According to r²SCAN+rVV10, the (0001) surface plane of alpha-gallium germanium telluride (Te termination above Ga) has an E_surf of 0.13 J/m^2. According to r²SCAN with HSE06 band edges, a nickel-for-mercury substitution (Ni_Hg) in BeHgS2 (I-42d, No. 122) (remark: further charges may be stable) has a (+/0) donor level above the valence band of 0.25 eV, a (+/0) donor level below the conduction band of 2.25 eV, a (0/-) acceptor level above the valence band of 1.92 eV and a (0/-) acceptor level below the conduction band of 0.58 eV. At the r²SCAN level, the (0001) surface plane of C14 Co2Mg (P63/mmc, No. 194) (half a layer of Co termination above Mg) shows a scalar surface stress ½ Tr f (positive if tensile) of 1.7 N/m. At the r²SCAN level, the (010) surface plane of Ho2CuS2O14Te2 (P-1, No. 2) (O termination above O and Te) (remark: 4f levels left out) shows a calculated surface band gap of 1.67 eV. At the r²SCAN with HSE06 band edges level, Cl on O's site in In6TeO12 (R-3) (site 18f at 0.02 0.22 0.4) shows a (+/0) donor level above the valence band of 2.86 eV and a (+/0) donor level below the conduction band of 0.01 eV. At the HSE level, the (001) surface plane of SnYF7 (P21, No. 4) (F termination above 2 F, from the bulk band edges) shows an electron affinity of 4.57 eV. According to r²SCAN+rVV10 with HSE06 band edges, Sb vacancy in SbS2 (C2/m) (remark: further charges may be stable) has a no. of unpaired electrons for defect charge 0 of 1 and a no. of unpaired electrons for defect charge -1 of 0.00. According to HSE, a bromine-for-selenium substitution (Br_Se) in silicon diselenide (I-42d, No. 122) has a (+/0) donor level above the valence band of 2.05 eV, a (+/0) donor level below the conduction band of 1.23 eV, a (0/-) acceptor level above the valence band of 2.18 eV and a (0/-) acceptor level below the conduction band of 1.10 eV. At the r²SCAN level, the (10-11) surface plane of C14 Laves phase Fe2Ti (P63/mmc, No. 194) (Ti termination above 2 Fe) shows an electron work function of 4.02 eV. According to r²SCAN, the (101) surface plane of ZnAgSr (Imm2, No. 44) (2 Zn termination above 2 Ag and, on the other side, Sr termination above Sr and 2 Ag) has an average surface energy of 0.82 J/m^2 and a mean tensile surface stress averaged over in-plane directions of 0.3 N/m. At the r²SCAN+rVV10 with HSE06 band edges level, C on As's site in K3BAs2 (C2/c) (in the growth that favours it most) (remark: further charges may be stable) shows an E_form at the VBM (q = 0) of 2.24 eV and an E_form at the VBM (q = -1) of 3.59 eV. At the r²SCAN+rVV10 level, the random-alloy phase of In0.733Ru0.267Sb (F-43m, No. 216) shows a mean first-shell distance R for In–Sb pairs of 2.83 Å and a mean first-shell distance R for Ru–Sb pairs of 2.54 Å. At the HSE level, a germanium-for-yttrium substitution next to a silicon-for-yttrium substitution (Ge_Y–Si_Y) in cubic yttria shows a metastable (-/2-) double acceptor level above the valence band of 4.74 eV and a metastable (-/2-) double acceptor level below the conduction band of 0.91 eV. According to r²SCAN with HSE06 band edges, O vacancy in Cu3POSe3 (Cm) (in the growth that favours it most) (remark: further charges may be stable) has a formation energy with the Fermi level at midgap of 0.31 eV. According to r²SCAN, the random-alloy phase of BaSi0.25Ge0.75O3 (P212121, No. 19) has a V/N of 16.8 Å³ per atom. At the HSE level, the (100) surface plane of wurtzite-derived Mg2PN3 (Mg termination above N, from the bulk band edges) shows an ionization potential (IP) of 4.30 eV. At the r²SCAN with HSE06 band edges level, an iron-for-gallium substitution (Fe_Ga) in ordered Ga0.25Al0.75N (Cm, No. 8) shows an emission FWHM at 300 K for hole capture in charge state -1 of 0.55 eV. At the r²SCAN level, the (100) surface plane of Ti3P-type La3Ge (La termination above Ge) shows an electron work function of 2.78 eV. According to r²SCAN with HSE06 band edges, a tellurium vacancy (V_Te) in Li8N2Te (I41md, No. 109) (in the growth environment that most promotes this defect) has an E_form at the VBM (q = +2) of -2.00 eV, an E_form at the VBM (q = +1) of -1.05 eV, an E_form at the VBM (q = 0) of 0.57 eV and an E_form at the VBM (q = -1) of 3.27 eV. According to r²SCAN with HSE06 band edges, a chromium-for-titanium substitution (Cr_Ti) in monoclinic barium orthotitanate (in the growth environment that most promotes this defect) (remark: Its formation energy is below zero at every Fermi level, so either the crystal takes up this defect in bulk, or a competing phase that would limit it isn't listed) has an E_form at the VBM (q = +2) of -4.78 eV, an E_form at the VBM (q = +1) of -2.89 eV, an E_form at the VBM (q = 0) of -0.14 eV, an E_form at the VBM (q = -1) of 4.51 eV, an E_form at the VBM (q = -2) of 9.62 eV and an E_form at the VBM (q = -3) of 15.19 eV. At the HSE level, a cobalt-for-tin substitution (Co_Sn) in tin(II) telluride (Pnma, No. 62) shows a (0/-) acceptor level above the valence band of 0.42 eV and a (0/-) acceptor level below the conduction band of 0.04 eV. At the r²SCAN level, the (10-10) surface of PrNi5 (P6/mmm) (ending in Ni over 2 Ni) shows an electron work function of 4.82 eV. According to HSE, Sn2InBiS5 (Cmc21, No. 36) has a calculated monolayer band gap of 2.22 eV. According to r²SCAN, the (011) surface plane of Ni2MgCa2 (Immm, No. 71) (CaNi termination above CaNi) has an electron work function of 2.95 eV.